Simulation summary

ScZrTiAl(100) slab (P4/nmm, tetragonal), 6.2 Å slab by r2SCAN meta-GGA -> DOS near E_F (about ±0.2 eV) 1.450 states/eV per atom
Y8Ti (I4/mmm, tetragonal) by DFT (PBEsol) -> DOS near E_F (about ±0.2 eV) 1.422 states/eV per atom, G_VRH 24.46 GPa, VRH Young's modulus 62.13 GPa, elastic constant C11 83.11 GPa, elastic constant C12 15.94 GPa, elastic constant C13 36.15 GPa
ScPdAu4 (C2/m), (010) surface, 8.6 Å film by v2-sregTM -> DOS near E_F (about ±0.2 eV) 0.516 states/eV per atom
ZrPtZn2(110) slab (F-43m, cubic), 8.9 Å slab by v2-sregTM -> DOS near E_F (about ±0.2 eV) 0.755 states/eV per atom
AuCuIn(001) slab (I4/mmm, tetragonal), 6.8 Å slab by rMS-RPBEl -> DOS near E_F (about ±0.2 eV) 0.467 states/eV per atom
LaAuSTe (R-3m) by LDA (VWN) -> DOS near E_F (about ±0.2 eV) 0.030 states/eV per atom
CaY4Pt5(101) slab (P4/mmm, tetragonal), 6.8 Å slab by r2SCAN meta-GGA -> DOS near E_F (about ±0.2 eV) 0.495 states/eV per atom
InTeS2 (R-3m, rhombohedral) by TASK -> DOS near E_F (about ±0.2 eV) 0.320 states/eV per atom, Fermi velocity averaged over the Fermi surface 5.651 10⁵ m/s
La3RhAu(110) slab (Cmcm, orthorhombic), 11.7 Å slab by HSE06 hybrid DFT -> DOS near E_F (about ±0.2 eV) 0.807 states/eV per atom
Nb2W4Mo3(0001) slab (P-3m1, trigonal), 8.2 Å slab by HSE06 hybrid DFT -> DOS near E_F (about ±0.2 eV) 0.552 states/eV per atom
Zr2VN3(010) slab (Immm, orthorhombic), 6.7 Å slab by r2SCAN meta-GGA -> DOS near E_F (about ±0.2 eV) 0.345 states/eV per atom, spin polarization ratio near the Fermi energy 33.60 %, max. atomic spin moment m_s 1.826 Bohr magnetons
Ta5Ru (P4/mmm), (110) surface, 11.3 Å film by HSEsol+SOC -> DOS near E_F (about ±0.2 eV) 0.644 states/eV per atom